DFT results

PBEsol predicts that B replacing C in eitelite MgNa₂C₂O₆ (sublattice concentration 1/8) has a total magnetic moment per cell of 1 Bohr magnetons and a largest local spin magnetic moment μ_spin of 0.225 Bohr magnetons.